Simulation summary

Compound; System; Method; Remark; Result
amorphous Si3N4 with 4.3 NH2 and 4.3 NH per nm²; reaction N-H* + BuCHCH2 → N-(BuCHCH2·H)* (BuCHCH2 = 1-hexene), 1.16 nm² cell, gas at 10 Pa; transition-state theory on HSE06-D3(BJ)//r2SCAN+rVV10; "r2SCAN+rVV10 missed its lab check on sticking probabilities; its edge-sharing tetrahedra may be unusually reactive; one patch of a glass that a learned potential made; the slab has a lower form"; "log10 of the net turnover frequency in s⁻¹ at 150 °C, neglecting competing reactions -19.7; log10 of the net turnover frequency in s⁻¹ at 250 °C, neglecting competing reactions -16.3; log10 of the net turnover frequency in s⁻¹ at 350 °C, neglecting competing reactions -14.0; log10 of the net turnover frequency in s⁻¹ at 450 °C, neglecting competing reactions -12.4"
bare Ru(0001); "reaction [C5H7O2]* + Ru(tmm)(CO)3 → [C5H7O2]Ru(tmm)(CO)2* + CO (Ru(tmm)(CO)3 = tricarbonyl(trimethylenemethane)ruthenium) at a full inhibitor layer of acetylacetone (enol) (bound by Hacac → C5H7O2* + ½ H2; 2.5 per nm²), less one molecule per cell,, 1.57 nm² cell, gas at 10 Pa"; transition-state theory on rev-vdW-DF2//r2SCAN+rVV10; "not checked against measurements; from a constrained structure, not a true saddle; other bonds change too; the top may be a constrained point on the way into the layer; with estimated vibrations"; "log10 of the net turnover frequency in s⁻¹ at 150 °C, neglecting competing reactions -4.1; log10 of the net turnover frequency in s⁻¹ at 250 °C, neglecting competing reactions -3.5; log10 of the net turnover frequency in s⁻¹ at 350 °C, neglecting competing reactions -3.0"
a-SiO2 (4.1 OH/nm²); "reaction O-H* + Ru(acac)2(CO)2 → O-Ru(acac)(CO)2* + Hacac (Ru(acac)2(CO)2 = bis(acetylacetonato)dicarbonylruthenium) at a full inhibitor layer of (dimethylamino)trimethylsilane (bound by SiMe3(NMe2) + H* → SiC3H9* + C2H7N; 2.8 per nm²), 1.45 nm² cell, gas at 10 Pa"; transition-state theory on rev-vdW-DF2//r2SCAN+rVV10; "not checked against measurements; from a constrained structure, not a true saddle; one patch of a glass that a learned potential made; the final products' energy is unknown; the slab has a lower form; with estimated vibrations"; "log10 of the net turnover frequency in s⁻¹ at 150 °C, neglecting competing reactions -46.1; log10 of the net turnover frequency in s⁻¹ at 250 °C, neglecting competing reactions -38.1; log10 of the net turnover frequency in s⁻¹ at 350 °C, neglecting competing reactions -32.6"
clean C54-TiSi2(001) surface; reaction Mo(NMe2)4 → Mo(NMe2)3* + NMe2* (Mo(NMe2)4 = tetrakis(dimethylamido)molybdenum), 1.57 nm² cell, gas at 10 Pa; transition-state theory on optB88-vdW//r2SCAN+rVV10; "r2SCAN+rVV10 missed its lab check on sticking probabilities; a structure isn't fully relaxed; its electronic state is in doubt; other bonds change too; the product can fall back, so it assumes a further step that takes 1 s; the slab has a lower form; with estimated vibrations"; "log10 of the net turnover frequency in s⁻¹ at 150 °C, neglecting competing reactions -4.2; log10 of the net turnover frequency in s⁻¹ at 250 °C, neglecting competing reactions -3.6; log10 of the net turnover frequency in s⁻¹ at 350 °C, neglecting competing reactions -3.2; log10 of the net turnover frequency in s⁻¹ at 450 °C, neglecting competing reactions -2.9"
bare TiN(100); "reaction MoO2Cl2 → MoO2Cl* + Cl* at a full inhibitor layer of 1,3-dimethylimidazol-2-ylidene (bound by IMe → C5H7N2* + ½ H2; 3.4 per nm²), less one molecule per cell,, 1.78 nm² cell, gas at 10 Pa"; transition-state theory on rev-vdW-DF2//r2SCAN+rVV10; "not checked against measurements; its electronic state is in doubt; the product can fall back, so it assumes a further step that takes 1 s; with estimated vibrations"; "log10 of the net turnover frequency in s⁻¹ at 250 °C, neglecting competing reactions -6.8; log10 of the net turnover frequency in s⁻¹ at 400 °C, neglecting competing reactions -5.1; log10 of the net turnover frequency in s⁻¹ at 550 °C, neglecting competing reactions -4.0"
bare tungsten(110); "reaction Hf(NMe2)4 → Hf(NMe2)3* + NMe2* (Hf(NMe2)4 = tetrakis(dimethylamido)hafnium) at a full inhibitor layer of benzotriazole (bound by benzotriazole → C6H5N3*; 2.0 per nm²), 1.48 nm² cell, gas at 10 Pa"; transition-state theory on rev-vdW-DF2//r2SCAN+rVV10; "not checked against measurements; with estimated vibrations"; "log10 of the net turnover frequency in s⁻¹ at 150 °C, neglecting competing reactions -18.6; log10 of the net turnover frequency in s⁻¹ at 250 °C, neglecting competing reactions -16.4; log10 of the net turnover frequency in s⁻¹ at 350 °C, neglecting competing reactions -14.9"
bare molybdenum(110); "reaction Ru(EtCp)2 → C14H17Ru* + H* (by C-H scission; Ru(EtCp)2 = bis(ethylcyclopentadienyl)ruthenium) at a full inhibitor layer of acetylacetone (enol) (bound by Hacac → C5H7O2* + ½ H2; 3.3 per nm²), 1.54 nm² cell, gas at 10 Pa"; transition-state theory on rev-vdW-DF2//r2SCAN+rVV10; "not checked against measurements; assumes that the H is carried off; with estimated vibrations"; "log10 of the net turnover frequency in s⁻¹ at 150 °C, neglecting competing reactions -23.9; log10 of the net turnover frequency in s⁻¹ at 250 °C, neglecting competing reactions -19.6; log10 of the net turnover frequency in s⁻¹ at 350 °C, neglecting competing reactions -16.7"
Si0.5Ge0.5(100)-2×1 surface with one hydrogen atom bonded to each end of every dimer; reaction Ge-H* + SiHCl3 → Ge-Cl* + SiH2Cl2, 1.22 nm² cell, gas at 10 Pa; transition-state theory on HSE06-D3(BJ)//r2SCAN+rVV10; "r2SCAN+rVV10 missed its lab check on sticking probabilities; one random arrangement of the alloy"; "log10 of the net turnover frequency in s⁻¹ at 150 °C, neglecting competing reactions -11.4; log10 of the net turnover frequency in s⁻¹ at 250 °C, neglecting competing reactions -9.1; log10 of the net turnover frequency in s⁻¹ at 350 °C, neglecting competing reactions -7.6; log10 of the net turnover frequency in s⁻¹ at 450 °C, neglecting competing reactions -6.4"
hydroxylated monoclinic ZrO2(-111) facet bearing 4.5 bridging OH groups per square nanometer; "reaction C5H7O2* + H* → Hacac at a full inhibitor layer of acetylacetone (enol) (bound by Hacac + OH* → C5H7O2* + H2O; 3.0 per nm²), 1.33 nm² cell"; transition-state theory on HSE06-D3(BJ)//r2SCAN+rVV10; "r2SCAN+rVV10 missed its lab check on layers' densities and losses; a higher saddle may lie on the way; from a constrained structure, not a true saddle; the loss may only thin the layer; with estimated vibrations"; "log10 of the net turnover frequency in s⁻¹ at 150 °C, neglecting competing reactions -19.6; log10 of the net turnover frequency in s⁻¹ at 250 °C, neglecting competing reactions -13.3; log10 of the net turnover frequency in s⁻¹ at 350 °C, neglecting competing reactions -9.0; log10 of the net turnover frequency in s⁻¹ at 450 °C, neglecting competing reactions -5.9"
Cu2O(100) with 5.6 bridging OH/nm² (model of native copper oxide); "reaction BuSH → SBu* + H* (by S-H scission; BuSH = butanethiol), 1.43 nm² cell, gas at 10 Pa"; transition-state theory on optB88-vdW//r2SCAN+rVV10; "r2SCAN+rVV10 missed its lab check on sticking probabilities; the product can fall back, so it assumes a further step that takes 1 s; with estimated vibrations"; "log10 of the net turnover frequency in s⁻¹ at 150 °C, neglecting competing reactions 1.0; log10 of the net turnover frequency in s⁻¹ at 250 °C, neglecting competing reactions 0.7; log10 of the net turnover frequency in s⁻¹ at 350 °C, neglecting competing reactions -0.4; log10 of the net turnover frequency in s⁻¹ at 450 °C, neglecting competing reactions -2.2"
bare copper(111); "reaction HfCp(NMe2)3 → Hf(C5H5)(NMe2)2* + NMe2* (HfCp(NMe2)3 = (cyclopentadienyl)tris(dimethylamido)hafnium) at a full inhibitor layer of pyrrole (bound by pyrrole → C4H4N* + ½ H2; 4.0 per nm²), 1.48 nm² cell, gas at 10 Pa"; transition-state theory on optB88-vdW//r2SCAN+rVV10; "not checked against measurements; a product has no bond to the surface, and might desorb; an unconfirmed saddle; the inhibitors move aside, over an unknown barrier; the product can fall back, so it assumes a further step that takes 1 s; with estimated vibrations"; "log10 of the net turnover frequency in s⁻¹ at 150 °C, neglecting competing reactions -8.8; log10 of the net turnover frequency in s⁻¹ at 250 °C, neglecting competing reactions -8.3; log10 of the net turnover frequency in s⁻¹ at 350 °C, neglecting competing reactions -9.1"
Ge(100)-(2×1), with one H on each dimer atom; reaction Ge-H* + SiH4 → Ge-SiH3* + H2, 1.28 nm² cell, gas at 10 Pa; transition-state theory on HSE06-D3(BJ)//r2SCAN+rVV10; "r2SCAN+rVV10 missed its lab check on sticking probabilities; other bonds change too"; "log10 of the net turnover frequency in s⁻¹ at 150 °C, neglecting competing reactions -16.3; log10 of the net turnover frequency in s⁻¹ at 250 °C, neglecting competing reactions -12.8; log10 of the net turnover frequency in s⁻¹ at 350 °C, neglecting competing reactions -10.3; log10 of the net turnover frequency in s⁻¹ at 450 °C, neglecting competing reactions -8.5"
bare cobalt(0001); "reaction Hacac → C5H7O2* + H* (by C-H scission; Hacac = acetylacetone (enol)), 0.84 nm² cell, gas at 10 Pa"; transition-state theory on rev-vdW-DF2//r2SCAN+rVV10; "this method missed its lab check on sticking probabilities; assumes that the H is carried off"; "log10 of the net turnover frequency in s⁻¹ at 150 °C, neglecting competing reactions 4.4; log10 of the net turnover frequency in s⁻¹ at 250 °C, neglecting competing reactions 4.3; log10 of the net turnover frequency in s⁻¹ at 350 °C, neglecting competing reactions 3.8; log10 of the net turnover frequency in s⁻¹ at 450 °C, neglecting competing reactions 3.1"
wurtzite CoO(0001) with 5.7 bridging OH per nm² (a model of cobalt's native oxide); "reaction [C5H7O2]* + Ru(tmm)(CO)3 → [C5H7O2]Ru(tmm)(CO)2* + CO (Ru(tmm)(CO)3 = tricarbonyl(trimethylenemethane)ruthenium) at a full inhibitor layer of acetylacetone (enol) (bound by Hacac + OH* → C5H7O2* + H2O; 2.8 per nm²), 1.40 nm² cell, gas at 10 Pa"; transition-state theory on optB88-vdW//r2SCAN+rVV10; "not checked against measurements; from a constrained structure, not a true saddle; other bonds change too; the final products' energy is unknown; this method nearly closes the oxide's gap; with estimated vibrations"; "log10 of the net turnover frequency in s⁻¹ at 150 °C, neglecting competing reactions -47.3; log10 of the net turnover frequency in s⁻¹ at 250 °C, neglecting competing reactions -38.4; log10 of the net turnover frequency in s⁻¹ at 350 °C, neglecting competing reactions -32.3"
Si(100)-2×1:H, with a single H on every dimer atom; "reaction SiH3Me → SiH2Me* + H* (opening one of the surface's Si-Si bonds; SiH3Me = methylsilane), 1.18 nm² cell, gas at 10 Pa"; transition-state theory on rev-vdW-DF2//r2SCAN+rVV10; this method missed its lab check on sticking probabilities; "log10 of the net turnover frequency in s⁻¹ at 150 °C, neglecting competing reactions -21.0; log10 of the net turnover frequency in s⁻¹ at 250 °C, neglecting competing reactions -16.6; log10 of the net turnover frequency in s⁻¹ at 350 °C, neglecting competing reactions -13.6; log10 of the net turnover frequency in s⁻¹ at 450 °C, neglecting competing reactions -11.4"
a-Al2O3 (7.2 OH/nm²); "reaction W(CO)6 → W(CO)5* + CO at a full inhibitor layer of (dimethylamino)trimethylsilane (bound by SiMe3(NMe2) + H* → SiC3H9* + C2H7N; 2.7 per nm²), less one molecule per cell,, 1.11 nm² cell, gas at 10 Pa"; transition-state theory on optB88-vdW//r2SCAN+rVV10; "not checked against measurements; one patch of a glass that a learned potential made; the slab has a lower form; with estimated vibrations"; "log10 of the net turnover frequency in s⁻¹ at 150 °C, neglecting competing reactions -8.8; log10 of the net turnover frequency in s⁻¹ at 250 °C, neglecting competing reactions -7.4; log10 of the net turnover frequency in s⁻¹ at 350 °C, neglecting competing reactions -6.4"
amorphous Ta2O5 with 4.7 OH per nm²; "reaction O-[C3H9Si]* + MoO2Cl2 → O-MoOCl2(O[C3H9Si])* at a full inhibitor layer of (dimethylamino)trimethylsilane (bound by SiMe3(NMe2) + H* → SiC3H9* + C2H7N; 3.9 per nm²), less one molecule per cell,, 1.27 nm² cell, gas at 10 Pa"; transition-state theory on r2SCAN+rVV10; "not checked against measurements; one patch of a glass that a learned potential made; the product can fall back, so it assumes a further step that takes 1 s; the slab has a lower form; with estimated vibrations"; "log10 of the net turnover frequency in s⁻¹ at 250 °C, neglecting competing reactions -12.2; log10 of the net turnover frequency in s⁻¹ at 400 °C, neglecting competing reactions -10.2; log10 of the net turnover frequency in s⁻¹ at 550 °C, neglecting competing reactions -10.7"
a-TiO2 (4.1 OH/nm²); "reaction Ru(tmm)(CO)3 → Ru(tmm)(CO)2* + CO (Ru(tmm)(CO)3 = tricarbonyl(trimethylenemethane)ruthenium) at a full inhibitor layer of butanethiol (bound by BuSH + OH* → C4H9S* + H2O; 2.7 per nm²), 1.46 nm² cell, gas at 10 Pa"; transition-state theory on HSE06-D3(BJ)//r2SCAN+rVV10; "not checked against measurements; one patch of a glass that a learned potential made; with estimated vibrations"; "log10 of the net turnover frequency in s⁻¹ at 150 °C, neglecting competing reactions -16.2; log10 of the net turnover frequency in s⁻¹ at 250 °C, neglecting competing reactions -13.3; log10 of the net turnover frequency in s⁻¹ at 350 °C, neglecting competing reactions -11.3"
OH-terminated a-MoO3 (4.1 OH/nm²) as a model for molybdenum native oxide; reaction O-H* + Ru(dmpd)2 → O-Ru(dmpd)* + Hdmpd (Ru(dmpd)2 = bis(2,4-dimethylpentadienyl)ruthenium), 1.46 nm² cell, gas at 10 Pa; transition-state theory on r2SCAN+rVV10; "this method missed its lab check on sticking probabilities; a structure isn't fully relaxed; an upper limit; from a constrained structure, not a true saddle; includes a surface proton's move; its electronic state is in doubt; one patch of a glass that a learned potential made; with estimated vibrations"; "log10 of the net turnover frequency in s⁻¹ at 150 °C, neglecting competing reactions -6.4; log10 of the net turnover frequency in s⁻¹ at 250 °C, neglecting competing reactions -5.5; log10 of the net turnover frequency in s⁻¹ at 350 °C, neglecting competing reactions -5.4; log10 of the net turnover frequency in s⁻¹ at 450 °C, neglecting competing reactions -5.3"
a-InGaZnO4 (6.9 OH/nm²); reaction Ru(EtCp)2 → Ru(EtCp)* + EtCp* (Ru(EtCp)2 = bis(ethylcyclopentadienyl)ruthenium), 1.16 nm² cell, gas at 10 Pa; transition-state theory on rev-vdW-DF2//r2SCAN+rVV10; "this method missed its lab check on sticking probabilities; crowded by its periodic images; one patch of a glass that a learned potential made; the product can fall back, so it assumes a further step that takes 1 s; the saddle covers only part of the step; the slab has a lower form; with estimated vibrations"; "log10 of the net turnover frequency in s⁻¹ at 150 °C, neglecting competing reactions -25.0; log10 of the net turnover frequency in s⁻¹ at 250 °C, neglecting competing reactions -23.1; log10 of the net turnover frequency in s⁻¹ at 350 °C, neglecting competing reactions -21.7; log10 of the net turnover frequency in s⁻¹ at 450 °C, neglecting competing reactions -20.8"
hydroxylated hexagonal La2O3(0001), with 10.0 OH per nm²; "reaction SiMe3(NMe2) → SiMe3* + NMe2* (with further changes of bonds; SiMe3(NMe2) = (dimethylamino)trimethylsilane), 1.20 nm² cell, gas at 10 Pa"; transition-state theory on r2SCAN+rVV10; "this method missed its lab check on sticking probabilities; other bonds change too; the slab has a lower form; the surface has many forms, and lower ones may exist; with estimated vibrations"; "log10 of the net turnover frequency in s⁻¹ at 150 °C, neglecting competing reactions -7.2; log10 of the net turnover frequency in s⁻¹ at 250 °C, neglecting competing reactions -6.4; log10 of the net turnover frequency in s⁻¹ at 350 °C, neglecting competing reactions -5.9; log10 of the net turnover frequency in s⁻¹ at 450 °C, neglecting competing reactions -5.6"
a-HfO2 (6.7 OH/nm²); "reaction O-H* + Hf(OtBu)4 → O-Hf(OtBu)3* + tBuOH (Hf(OtBu)4 = tetrakis(tert-butoxo)hafnium) at a full inhibitor layer of acetylacetone (enol) (bound by Hacac + OH* → C5H7O2* + H2O; 3.3 per nm²), less one molecule per cell,, 1.19 nm² cell, gas at 10 Pa"; transition-state theory on ωB97M-V//r2SCAN+rVV10; "not checked against measurements; a surface atom is drawn up, over an unknown barrier; an unconfirmed saddle; crowded by its periodic images; one patch of a glass that a learned potential made; with estimated vibrations"; "log10 of the net turnover frequency in s⁻¹ at 150 °C, neglecting competing reactions -19.9; log10 of the net turnover frequency in s⁻¹ at 250 °C, neglecting competing reactions -17.7; log10 of the net turnover frequency in s⁻¹ at 350 °C, neglecting competing reactions -16.1"